α-cristobalite SiO2(101) with 4.9 NH2 per nm², band of the rock of CH3 bonded to C (mixed with the C-C stretch of CH3 bonded to C; the 2nd highest in wavenumber of 3 such; 3 modes per cell) at the reacting site after the step N-H* + Hf(NEtMe)4 → N-Hf(NEtMe)3* + HNEtMe, 1.6 nm² cell
functional: DFT (PBEsol)
remark: not checked against measurements; one of several forms of this termination; the product may have lower forms; rough, from few k-points
IR intensity per cell summed over both in-plane directions: 16 km/mol